Simulation summary

With HSE06, we obtain for TiOs2Ge (space group Fm-3m, cubic) a mean atomic volume of 13.9 A^3/atom.
Calculations on AlPS3Se (space group P1, triclinic) (-0.8% biaxial strain in the (001) plane) with PBEsol yield a mean atomic volume of 22.7 A^3/atom.